First-principles data

Formula & Space group & System & Theory & Result \\
\hline
SrHf(BO$_3$)$_2$ & No. 148 & - & Boltzmann equation in r2SCAN & share of the lattice thermal conductivity that is tunnelling between modes at 300 K by the Boltzmann equation in r2SCAN 4.74 %; ratio of the best direction's lattice thermal conductivity to the worst's at 300 K by the Boltzmann equation in r2SCAN 1.61; lattice thermal conductivity in its worst direction at 300 K by the Boltzmann equation in r2SCAN 3.55 W/(m K); mean width of the phonons, as a share of their frequency, at 300 K by the Boltzmann equation in r2SCAN 2.03 %; mean lattice thermal conductivity in r2SCAN at 300 K 5 W/(m K) \\
MgCu$_2$GeTe$_4$ & I$\bar{4}$2m & temperature: 600, carriers: electrons, doping: 19 & phonons at Γ and the response to a field (r2SCAN+rVV10) & static permittivity, as AMSET was given it 13.9; polar phonon's effective energy 28 meV \\
Ru$_3$ZrBa$_4$O$_{12}$(01$\bar{1}$2) surface & R$\bar{3}$m & - & r2SCAN meta-GGA & surface energy 1.01 J/m² \\
Bi$_8$Pd$_3$Rh & P2/m & - & phonons alone in r2SCAN, at 300 K & mean free path of electrons at 300 K in r2SCAN 7.6 nm \\